Crystal; Space group; System; Theory; Remark; Result
non-crystalline InGaZnO₄ formed by cooling at 270 kelvin per picosecond; -; "O atom (neighbours In at 2.06 Å (which has 4 O), In at 2.09 Å (6 O), Zn at 2.14 Å (5 O); 3.47 Å from the defect) at an O vacancy with one H 3.0 Å away (charge 0; as H on metal; the missing O was bonded to 1 In, 1 Ga and 1 Zn; the metals nearest to the vacant site are Zn at 1.7 Å, In at 2.1 Å, Ga at 2.5 Å, Zn at 3.2 Å and Zn at 3.5 Å)"; HSE06 on r²SCAN geometries; "not checked against measurements; a learned potential made the glass; this form is never the stable one in HSE06"; "isotropic ¹⁷O hyperfine coupling -66.0 MHz; principal ¹⁷O hyperfine value (smallest in size) -43.0 MHz; principal ¹⁷O hyperfine value (middle in size) -44.0 MHz; principal ¹⁷O hyperfine value (largest in size) -112 MHz"
regular Ge-O bond near the GeO₂/Ge(001) interface; -; 1.4 Å into the amorphous GeO2 from interface 1, total charge 0, reaction: among the atoms of Ge-O + H2O, a step that breaks Ge-O and O-H and forms Ge-O and O-H; r²SCAN + transition-state theory with a kT/h prefactor; "one path at one site in one model; a more direct path may be much lower; more than one step, with one saddle converged; not checked against measurements"; "log10 of the zero-point-corrected forward rate per second (at 125 °C) 6.3; log10 of the zero-point-corrected forward rate per second (at 400 °C) 9.2; log10 of the zero-point-corrected reverse rate per second (at 125 °C) 9.4; log10 of the zero-point-corrected reverse rate per second (at 400 °C) 11.1"
OH-terminated α-cristobalite SiO₂(101) with 4.9 single Si-OH groups per nm²; -; band of the antisymmetric Ru-C stretch of CH bonded to two C and Ru (one mode per cell) at the reacting site after the step O-H* + Ru(EtCp)(dmpd) → O-Ru(EtCp)* + Hdmpd (dmpd = 2,4-dimethylpentadienyl), cell covering 1.6 square nanometres; PBEsol; the product may have lower forms; mean length of the stretching bonds 2.084 Å
AsGeSe; Pnna, No. 52; oxygen in an interstitial position (Oᵢ); DD-RSH-CAM; the guest may have taken a host atom's site; distance from the O atom to its nearest neighbour, Ge (charge +2) 1.77 Å
Ga vacancy near the interface between SiO₂ and GaN(1-100); -; z = 0.6 Å into GaN, with z = 0 at interface 2, site surrounded by 3 N and 1 O nearest neighbours; HISS; "one site in one model; a nearby site is lower; a lower state of another sort isn't counted; includes a wider rearrangement of the stack; not converged with the cell's size; the same calculation in HSE06 missed its lab check"; "effective correlation energy U (charge -1) -0.42 eV; effective correlation energy U (charge -2) -0.24 eV"
clean Co(0001); -; "surface Co atom (bonded to 9 Co, and to B and Cl of the adsorbate; 0.1 Å above the adsorbate-free surface's top heavy atom; one of 3 alike) beside intact adsorbed BCl3, adsorbate coverage of 1.19 per nm²"; r²SCAN ΔSCF on r²SCAN+rVV10 geometries; "its lab check passed, but had no case like this; its calibration, in a metal, may not carry over; at best metastable, as a reacted form is lower; about the mean of a spin-split line"; core-level Co 2p3/2 binding energy (from the Fermi level, calibrated to one measured line) 778.31 eV
cubic diamond (C); -; nitrogen–sulfur complex (N_C–S_C), charge 0, spin 1/2, about Cs symmetry, nucleus: C with 4 C at 1.54 to 1.56 Å, 2.47 Å from the atom with the most spin, mean of 2 alike; DD-PBE0 on HSE06 geometries; this charge is never the stable one; "isotropic ¹³C hyperfine coupling a 51.1 MHz; axial ¹³C hyperfine coupling b (A∥ = a + 2b) 0.48 MHz; net spin on the atom (in its Voronoi cell) 0.024 electrons"
CdTe; -; cadmium–tellurium divacancy (V_Cd–V_Te), global-minimum configuration found for each charge state; HSE06; not checked against measurements; "lowest principal value of the elastic dipole (positive if it expands the crystal) (charge 0) -1.3 eV; middle principal value of the elastic dipole (positive if it expands the crystal) (charge 0) -0.1 eV; highest principal value of the elastic dipole (positive if it expands the crystal) (charge 0) -0.1 eV"
amorphous In-Ga mixed oxide with a molar In-to-Ga ratio of 1:1; -; "O atom (of a hydroxyl; neighbours Ga at 1.87 Å (which has 4 O), Ga at 1.88 Å (4 O); H at 1.014 Å; 1.01 Å from the defect) at interstitial H (charge +1; as a hydroxyl; nearest metals Ga at 2.3 Å, Ga at 2.4 Å, Ga at 2.7 Å, Ga at 2.8 Å and In at 2.9 Å)"; LAK with a full core hole on r²SCAN geometries; "such values missed their lab check; a learned potential made the glass"; "shift of the onset of the O K-edge absorption (relative to the same atom without the defect) 2.60 eV; shift of the centroid of the O K-edge absorption (relative to the same atom without the defect) 1.35 eV"
substitutional fluorine impurity (F_O) in amorphous In-Ga-Zn-O of composition In:Ga:Zn = 2:3:1; -; charge: +1, species: fluoride, F neighbors: Ga 1.89 Å, In 2.23 Å, In 2.40 Å; r²SCAN; a learned potential made the glass; "highest harmonic wavenumber of the defect's atoms, with the host held 497 cm-1; Bader charge of that F -0.80 e"
monoclinic O₂Zr; P2₁/c, No. 14; yttrium–vacancy complex (Y_Zr–V_O), charge 0, spin 1/2, on the O site with 3 Zr at a mean 2.09 Å, about C1 symmetry, nucleus: Zr with 6 O at 2.04 to 2.26 Å, with the most spin; PBEsol on HSE06 geometries; "hardly checked against measurements for such a metal; much of the isotropic part may be the PAW potential's error; the isotropic part is numerically unsure by about 3 MHz; the orbital term is left out, and may be large; the isotropic part lacks core polarization"; isotropic ⁹¹Zr hyperfine coupling a -85.5 MHz
amorphous Ga-Zn mixed oxide with a molar Ga-to-Zn ratio of 2:1; -; "Ga atom (bonded to 4 O; 2.51 Å from the defect) at interstitial H (charge -1; as a hydroxyl; nearest metals Ga at 2.5 Å, Zn at 2.5 Å, Ga at 2.5 Å, Ga at 2.7 Å and Ga at 2.8 Å)"; LAK on r²SCAN geometries; "such values missed their lab check; a learned potential made the glass; metals trap two of the electrons"; quadrupole coupling C_Q of ⁷¹Ga -9.4 MHz
surface reaction CH₃O_ads → CH₃_ads + O_ads on C54-type TiSi₂(131) terminated by both Si and Ti atoms (axis convention a < b < c); -; -; optB88-vdW//rev-vdW-DF2; the same calculation in rev-vdW-DF2 missed its lab check; activation barrier from the adsorbed reactant 1.45 eV
HF-assisted aqueous H₂O₂ oxidation of Si-H in the SiH(SiH₃)₂-H model cluster of silicon; -; 1 mol dm⁻³ preassociated etchant, 3 further water molecules treated explicitly, oxidation in one elementary step; B3LYP-D4/C-PCM; this method missed its lab check; Gibbs energy rise at 25 °C (between the two points that set ωB97M-V's barrier) 136.5 kJ/mol
scission of the silicon–oxygen bond of Si(OH)₃-OB(OH)₂, a cluster model of borosilicate glass, by OH⁻ accompanied by N(CH₃)₄⁺ in water; -; associative mechanism, 3 additional explicit waters, preformed etchant complex at 1 mol/L; PBE0-D3(BJ)/SMD//B3LYP-D4; "this method missed its lab check; the change with temperature is unreliable"; log10 of the Eyring rate per bond in s⁻¹ (80 °C, 1 mol/L of preassociated etchant) 3.8
Si; -; gold–sodium complex (Au_Si–Naᵢ), global-minimum configuration found for each charge state; HSE06; the spin is unsure; "transition level above the valence band top at a hydrostatic volume change of -1.5% (+1/0) 0.278 eV; transition level above the valence band top at a hydrostatic volume change of +1.5% (+1/0) 0.296 eV; transition level above the valence band top at -2% biaxial strain in the (001) plane in the most favourable orientation (+1/0) 0.240 eV; transition level above the valence band top at +2% biaxial strain in the (001) plane in the most favourable orientation (+1/0) 0.055 eV; transition level above the valence band top at -1% strain under uniaxial stress along [110] in the most favourable orientation (+1/0) 0.224 eV; transition level above the valence band top at +1% strain under uniaxial stress along [110] in the most favourable orientation (+1/0) 0.255 eV"
β-Si₃N₄(0001) with 6.0 NH₂/nm² and 6.0 NH/nm²; -; "band of the symmetric Si-N stretch of N bonded to Hf and two Si (mixed with the Si-N stretch of NH bonded to Hf and Si; one mode per cell) at the reacting site after the step N-H* + N-Hf(NH2)3* → (N)2Hf(NH2)2* + NH3 (earlier: HfCl4 binds at N-H and loses Cl as HCl, then NH3 replaces the grafted group's Cl with NH2, releasing HCl (three times)), cell covering 1.5 square nanometres"; PBEsol; "not checked against measurements; the product may have lower forms; rough, from few k-points"; infrared intensity (per cell, summed over both in-plane directions) 230 km/mol
GaN; -; palladium substitutional on gallium (Pd_Ga), charge -1, spin 1, about Cs symmetry, nucleus: Ga with 4 N at 1.95 to 1.96 Å, 5.13 Å from the atom with the most spin; HSE06; the isotropic part lacks core polarization; "principal ⁶⁹Ga hyperfine value (smallest in size) 7.05 MHz; principal ⁶⁹Ga hyperfine value (middle in size) 7.06 MHz; principal ⁶⁹Ga hyperfine value (largest in size) 9.35 MHz"
gaseous Co(MeCp)(chd)⁻; -; doublet, anion of: (1,3-cyclohexadiene)(methylcyclopentadienyl)cobalt; ωB97X-D3(BJ); -; zero-point energy 6.334 eV
amorphous In-Ga mixed oxide with a molar In-to-Ga ratio of 2:1; -; "O atom (bonded to 2 In and 2 Ga; to 2 In and 1 Ga without the defect; 3.33 Å from the defect) at interstitial H (charge -1; as H on metal; nearest metals In at 1.7 Å, Ga at 2.6 Å, In at 2.8 Å, In at 3.0 Å and In at 3.4 Å)"; HSE06 on r²SCAN geometries; "such values missed their lab check; a learned potential made the glass; usually not the lowest form at this charge; includes a lasting rearrangement of the glass"; quadrupole coupling C_Q of ¹⁷O 2.06 MHz
rutile GeO2; P42/mnm; Cr on Ge's site, charge -1, spin 3/2, about D2h symmetry, nucleus: O with 2 Ge at 1.84 Å and 1 Cr at 1.96 Å, 1.96 Å from the atom with the most spin, mean of 2 alike; HSE06; -; net p spin on the atom (in its PAW sphere) -0.002 electrons
aqueous cleavage of the Sn-O bond of Sn(OH)3-OGa(OH)2(H2O) (a cluster model of an oxide of In, Ga, Zn or Sn, such as IGZO or ITO) by water; -; hydrolysis in pure water, 3 additional explicit water molecules; PBE0-D3(BJ)/SMD//B3LYP-D4; "this method missed its lab check; the change with temperature is unreliable; the metal has fewer neighbors than in many solids, so may react far more easily than its film; the metal may hold too few waters; ωB97M-V's barriers on metals are below measured ones; forms with a further bridge, which can be much lower, were left out"; "log10 of the Eyring rate per bond in s⁻¹ (80 °C, in pure water) 6.6; log10 of the Eyring rate per bond in s⁻¹ (160 °C, in pure water) 7.7"
gas-phase reaction Hf(MeCp)2(CH3)2 + SiH3OSiOSiH3 → Hf(Si(CH3)(OSiH3)2)(MeCp)2(CH3); -; "second reactant: a molecular model of a twofold Si, which is a silylene; surface modeled: silica"; transition-state theory with Eckart tunneling on ωB97M-V//ωB97X-D3(BJ); "not checked against measurements; overstated, as the saddle lies below the reactants"; "log10 of the rate constant in cm³ molecule⁻¹ s⁻¹ (100 °C, high-pressure limit) -14.2; log10 of the rate constant in cm³ molecule⁻¹ s⁻¹ (200 °C, high-pressure limit) -14.7; log10 of the rate constant in cm³ molecule⁻¹ s⁻¹ (300 °C, high-pressure limit) -15.0; log10 of the rate constant in cm³ molecule⁻¹ s⁻¹ (400 °C, high-pressure limit) -15.2"
α-Al₂O₃; R-3c, No. 167; lanthanum–oxygen complex (La_Al–Oᵢ), charge +2, spin 1, about C1 symmetry, nucleus: La with 11 O at 2.11 to 3.06 Å, part of the defect, 4.18 Å from the atom with the most spin; r²SCAN on HSE06 geometries; the isotropic part lacks core polarization; "isotropic ¹³⁹La hyperfine coupling a 10.9 MHz; axial ¹³⁹La hyperfine coupling b (A∥ = a + 2b) 21.2 MHz"